DFT results

We ran DFT-PBE on the neutral Si self-interstitial in tetragonal Ni<sub>2</sub>CoRuSi<sub>8</sub> (P4/mmm, #123) (simulation box of 24 atoms) and found that its mean density of states in a window of roughly ±0.4 eV centred on E<sub>F</sub> is 0.230 states/eV per atom.
When a neutral Re-on-S antisite in ReSTe (I-4m2) (24-atom cell) is calculated with DFT-PBEsol (remark: doubtful: the moment doesn't fit the electron count, so bands are partly filled on this k-mesh), the total magnetization of the cell is 2.666 μ_B and the largest atomic spin magnetic moment is 1.817 μ_B.
When tetragonal ordered Rb<sub>1.5</sub>K<sub>0.5</sub>SeBr<sub>6</sub> (P-4m2, #115) is calculated with PET-OMat-S (machine-learned potential), the volume is 35.5 Å^3/atom.
When tetragonal Pt<sub>2</sub>Co<sub>3</sub>Mn<sub>3</sub> (P4mm, #99) is calculated with DFT-r2SCAN (remark: not the ground state), the mean density of states in a window of roughly ±0.4 eV centred on E<sub>F</sub> is 0.622 states/eV per atom, the spin polarization ratio near the Fermi energy is -48.50 % and the largest atomic spin magnetic moment is 3.881 μ_B.